crystal  symmetry  system  theory  remark  result
PtF⁺ + F + 2e⁻ channel in electron ionization of gaseous PtF₂  -  -  CCSD(T)//ωB97X-D3(BJ)  not checked against measurements; a ground state's spin is unsure  thermochemical threshold Eth(0 K) 14.49 eV
amorphous InGaZnO4 of low density (4.75 g/cm³)  -  O atom (bonded to 1 Ga and 2 Zn; 3.84 Å from the defect) at interstitial H (charge +1; as a hydroxyl; nearest metals Ga at 2.4 Å, Ga at 2.6 Å, Zn at 2.7 Å, Zn at 2.9 Å and In at 3.2 Å)  r2SCAN  such values missed their lab check; a learned potential made the glass  ¹⁷O quadrupolar coupling constant C_Q 3.90 MHz; quadrupole asymmetry parameter η 0.83
2×1-reconstructed Si₀.₅Ge₀.₅(100) surface, one H per dimer atom  -  etch step (*Ge)2(*GeH)SiH + H2O(g) → (*Ge)2SiH(OH) + *GeH2 (H2O breaking the Si-Ge dimer bond), initial first coordination shell of one Si: H at 1.49 Å and Ge at 2.38, 2.39, 2.44 Å, in-plane cell area 1.22 nm²  transition-state theory on ωB97M-V//r2SCAN+rVV10  r2SCAN+rVV10 missed its lab check on barriers; one random arrangement of the alloy  log10 of the reaction rate per free site (s⁻¹) from the gas at 1 Torr and 25 °C -15.9; log10 of the reaction rate per free site (s⁻¹) from the gas at 1 Torr and 250 °C -7.9; log10 of the reaction rate per free site (s⁻¹) from the gas at 1 Torr and 600 °C -3.5; log10 of the rate constant (s⁻¹) from the adsorbed state at 25 °C -9.3; log10 of the rate constant (s⁻¹) from the adsorbed state at 250 °C -0.5
4H-silicon carbide  P6₃mc  C–Si defect pair (Cᵢ–Si(C)), 4H polytype, charge 0, C1 symmetry, local vibrational mode: the highest of 3, mainly a stretch of C-C  r2SCAN  -  fraction of the mode's kinetic energy localized on the defect's C atom 0.62; E_kin(atom)/E_kin(mode) for one C at 1.48 Å from the defect C 0.32; kinetic energy fraction of the mode localized on a Si neighbor at 1.82 Å from the defect C 0.03; vibration angle of the defect's C atom with respect to the c-axis 86 deg
beta-silicon nitride  P6₃/m  H–C defect pair (Hᵢ–C(Si)), total magnetic moment 1 μB for q = 0 and 0 μB for q = -1, metastable configuration at q = 0  HISS  it has rearranged away from the named sites; one charge is never the lowest (negative U); such barriers missed their lab check, and real ones can be far lower  classical activation energy for hole capture at charge -1, from the CC diagram 0.52 eV; Marcus barrier for hole capture in charge state -1 0.41 eV
3-atom Sb cluster on the bare AlN(101̄0) surface  -  best structure from the search, no reaction with the substrate  PBEsol  the same calculation in r2SCAN+rVV10 missed its lab check  binding energy per atom relative to isolated adatoms (positive = bound) 0.82 eV; binding energy of one atom to the rest of the adsorbed cluster, relative to an isolated adatom (positive if bound) 0.77 eV; binding energy per atom relative to free atoms (positive = bound) 3.25 eV
Ge(100)-(2×1), with one SH and one H on each dimer, and every SH on the same side of the row  -  Si atom (in C3H9Si; bonded to 3 C, and to S of the surface) of the adsorbed product of the step S-H* + SiMe3(NMe2) → S-SiMe3* + HNMe2, coverage 0.78 per nm²  HSE06 ΔSCF on r2SCAN+rVV10 geometries  not checked against measurements; the product may have lower forms  Si 2p3/2 XPS chemical shift vs. Si bonded to N and 3 C in gas-phase DMATMS -0.42 eV
Si dangling bond backed by two O and one Si near the SiO₂/Si(001) interface (model 2)  -  0.9 Å into the amorphous SiO2 from interface 1, total charge 0, reaction: Si-H + H′2 → Si-H′ + HH′  RPBE  one path at one site in one model; the same calculation in HSE06 missed its lab check  Ea,fwd 2.28 eV; reverse barrier 2.48 eV; energy difference between final and initial states, E_f − Ei -0.20 eV
cubic gallium arsenide  -  native As interstitial, charge 0, spin 1/2, about Cs symmetry, nucleus: As with 3 Ga at 2.35 to 2.73 Å and 1 As at 2.38 Å, part of the defect and with the most spin  r2SCAN on HSE06 geometries  -  eQV_zz/h at the ⁷⁵As nucleus -151 MHz; Voronoi spin population of the atom 0.392 electrons
gas-phase ion-pair formation e⁻ + BMe2(NHtBu) → BMe2⁻ + NHtBu⁺ (rearranged) + e⁻  -  -  ωB97M-V//ωB97X-D3(BJ)  not checked against measurements  thermochemical threshold Eth(0 K) 10.42 eV
Sc/Ta co-doped tetragonal Hf₀.₅Zr₀.₅O₂ (P42/nmc) with 3.12% Sc and 3.12% Ta on the cation sites  -  zero external stress, random alloy modelled by one Hf₁₅Zr₁₅ScTaO₆₄ SQS  r2SCAN+rVV10  -  density (ρ) 8.277 g cm⁻³; effective polar phonon frequency ω_eff 137 1/cm
AlFI₂(ads) on Al₃Ti(110) with Al termination  -  -  r2SCAN+rVV10//rev-vdW-DF2  the same calculation in rev-vdW-DF2 missed its lab check  E_ads (negative if bound) -2.55 eV; formation energy taking Al(s), HF(g), HI(g) and H₂(g) as the reference states -5.70 eV
GaN, layered hexagonal, buckling suppressed by constraint, cation-site dopants Zn (8.33%) and Hf (8.33%)  -  zero external stress, random alloy modelled by one Ga₄₀Zn₄Hf₄N₄₈ SQS  r2SCAN+rVV10  -  mean qB(Ga) 1.70 e; mean qB(Zn) 1.14 e; mean qB(Hf) 2.37 e; mean qB(N) -1.71 e
substrate-free Hf₀.₅Zr₀.₅O₂ film 5 cation layers thick, cut parallel to the (011) plane of the monoclinic P21/c crystal  -  interleaved Hf and Zr atomic planes, adsorbate-free  r2SCAN+rVV10  not checked against measurements  average metal–oxygen bond distance for O bonded to 2 cations on the side with the lower vacuum level 1.98 angstrom; average Bader charge of 2-fold cation-coordinated oxygen at the lower-vacuum-level surface -1.21 e; average metal–oxygen bond distance for O bonded to 3 cations on the side with the lower vacuum level 2.13 angstrom; average Bader charge of 3-fold cation-coordinated oxygen at the lower-vacuum-level surface -1.32 e
hydrogenated amorphous silicon carbonitride (a-SiCN:H, 39 at.% H, Si₃₆N₂₂C₂₈H₅₄ cell)  -  reaction Si-CH3 + HF → Si-F + CH4 of one molecule with one Si-CH3 bond, scissile bond of 1.87 Å chosen to give a low-energy transition structure, attacked Si center bearing 2 N and 2 C, departing C bearing 3 H and 1 Si, angled 110°, 111° and 113° from that bond  r2SCAN+rVV10  the glass is a bond-switching model  ZPE correction to the energy of the unreacted molecule next to the bond (relative to the free gas and bare glass) 0.06 eV; change in zero-point energy on reaction, from the free gas and the empty glass to the reacted glass and the free by-product 0.05 eV
SiMe4 adsorbed on bare TiN(100)  -  coverage 0.86 per nm², intact  rev-vdW-DF2  the same calculation in r2SCAN+rVV10 missed its lab check  adsorption energy E_ads (negative = exothermic) -0.44 eV
gaseous GaF2⁺  -  singlet, cation of: gallium difluoride  ωB97X-D3(BJ)  -  center-to-ligand Ga-F separation 1.665 angstrom; θ(F–Ga–F) 180 deg
α-quartz SiO2  P3221  N on O's site next to Sn on Si's site, charge 0, spin 1/2, about C1 symmetry, nucleus: Si with 3 O at 1.60 to 1.62 Å and 1 N at 1.71 Å, 1.71 Å from the atom with the most spin  DD-PBE0 on HSE06 geometries  the isotropic part lacks core polarization  isotropic hyperfine constant a(²⁹Si) 40.9 MHz; anisotropic ²⁹Si hyperfine constant b (A∥ = a + 2b) 0.68 MHz
gaseous AlCl(OH)2  -  name: chlorodihydroxoaluminium  PBE0-D3(BJ)//ωB97X-D3(BJ)  not checked against measurements  VIE 11.49 eV; adiabatic ionisation energy 10.89 eV; adiabatic EA 0.55 eV; anion vertical detachment energy 1.87 eV
O loss from cyclo[C(CCHO)CCHCHCH]* to the surface, giving cyclo[C(CCH)CCHCHCH]* + O*, on Rh(211)  -  -  optB88-vdW//rev-vdW-DF2  the same calculation in rev-vdW-DF2 missed its lab check  reaction barrier measured from the adsorbed reactant 1.31 eV
capture of a free electron by vapor-phase Rh(CO)(N₂) with dissociation to Rh(N₂)⁻ + CO  -  -  B2GP-PLYP-D3(BJ)//ωB97X-D3(BJ)  not checked against measurements  thermochemical threshold Eth(0 K) 1.06 eV
CO₂ on an a-HfO₂ surface with an OH density of 6.7 nm⁻²  -  coverage 0.84 per nm², reacted: CHO3 (with OH from the surface, on Hf)  r2SCAN+rVV10  not checked against measurements; one small patch, and a learned potential made the glass; other products may be lower  energy of reactive adsorption from the gas phase, negative for exothermic adsorption -0.62 eV
3R-stacked bilayer WS₂ (AbA BcB)  -  stacking order: bottom → top, anions: uppercase, doping: symmetric dual gate, carrier temperature: 300 K, geometry: fixed  LDA  not checked against measurements  fraction of holes in layer 1 from the bottom at p = 3×10¹³ cm⁻² 0.47; fraction of holes in layer 2 from the bottom at p = 3×10¹³ cm⁻² 0.53; fraction of holes in layer 1 from the bottom at p = 1×10¹³ cm⁻² 0.46; fraction of holes in layer 2 from the bottom at p = 1×10¹³ cm⁻² 0.54; fraction of holes in layer 1 from the bottom at p = 0.3×10¹³ cm⁻² 0.46; fraction of holes in layer 2 from the bottom at p = 0.3×10¹³ cm⁻² 0.54
amorphous InZnO_x (In/Zn = 1/2)  -  O vacancy (charge +1; the missing O was bonded to 1 In and 3 Zn; nearest metals Zn at 1.7 Å, In at 1.8 Å, Zn at 2.2 Å, Zn at 2.7 Å and In at 3.2 Å)  HSE06  not checked against measurements; a learned potential made the glass; it may ionize in a larger cell  energy measured from the midpoint of the two neighbouring charge states' energies (never thermodynamically stable if positive) 0.36 eV
amorphous In-Ga-Zn-O (In:Ga:Zn = 1:2:1)  -  Zn atom (bonded to 4 O; 3.71 Å from the defect) at an O vacancy holding two H (charge +2; as one H on metal and a hydroxyl; the missing O was bonded to 1 In, 2 Ga and 1 Zn; nearest metals Ga at 1.7 Å, Ga at 2.2 Å, In at 2.4 Å, Zn at 2.5 Å and Zn at 3.6 Å)  r2SCAN  such values missed their lab check; a learned potential made the glass  ⁶⁷Zn quadrupole coupling C_Q (eQV_zz/h) 17.3 MHz; quadrupole asymmetry parameter η 0.77
gaseous SeMe(iPr)  -  name: isopropyl(methyl)selenium  r2SCAN-D4//ωB97X-D3(BJ)  not checked against measurements; the ion is at best metastable  adiabatic electron affinity for forming the anion as weakly bound fragments -0.34 eV; vertical electron detachment energy of the weakly bound anionic fragment complex 1.78 eV
Ru(acac)2(CO)₂/purge/H₂/purge cycle for thermal ALD of Ru on Ru(0001)  -  doses: 10 Pa for 2 s then 100 Pa for 10 s, with 5 s purges, acac: acetylacetonate  a mean-field microkinetic model on rev-vdW-DF2 (worse than guessing on published processes)  this model missed its lab check; the model has no sink for the precursor's carbon, so any that stays limits growth; no growth of Ru, with solid C favoured; that may be false, as this functional puts deposition too far uphill; not yet steady  net Ru growth per cycle at 100 °C 0.0092 atoms/nm²
surface reaction MoO₂(NH₂)Br(ads) + H(ads) → MoO₂(NH₂)(ads) + HBr(ads) on Mo/N-terminated β-Mo₂N(001)  -  -  RPBE//rev-vdW-DF2  the program warned about an electronic state; probably too high; no saddle, and the path may rise further; the top lies below the separated reactants or products  proposed-path barrier height with the reactants adsorbed far apart as the zero of energy 2.07 eV
sinoite (disilicon dinitride oxide)  -  H–vacancy defect pair (Hᵢ–V(N)), charge -1, spin 1/2, about C1 symmetry, nucleus: Si with 1 O at 1.65 Å, 2 N at 1.75 to 1.77 Å and 1 Si at 2.52 Å, 3.11 Å from the atom with the most spin  DD-PBE0 on HSE06 geometries  this charge is never the stable one  Voronoi spin population of the atom 0.145 electrons
reaction 2 Co(acac)2(g) + 9 Al(N(CH3)2)3(g) → Co2Al9(s) + 4 CH3CHCH2(g) + 19 CH3NCH2(g) + 4 C2H4(g) + 8 HCN(g) + 8 CO(g) + 47/2 H2(g)  -  acac: acetylacetonate  ωB97M(2) with measured sublimation enthalpies and rev-vdW-DF2's formation energy of the solid  the same calculation in ωB97M-V missed its lab check  ΔH(298 K) of reaction 48.72 eV
amorphous In-Ga-Zn oxide (In:Ga:Zn = 5:1:6)  -  In atom (bonded to 6 O at 2.12 to 2.32 Å), defect-free, quenched sample 3  HSE06 on r2SCAN geometries  such values missed their lab check, which had only other elements; a learned potential made the glass  ¹¹⁵In NMR quadrupolar coupling parameter C_Q 194 MHz
one Zn adatom on free-standing monolayer 1H-MoS₂ with one Mo replaced by Re  -  -  rev-vdW-DF2 on r2SCAN+rVV10 geometries  not checked against measurements  out-of-plane migration barrier through the layer from the landing site 4.56 eV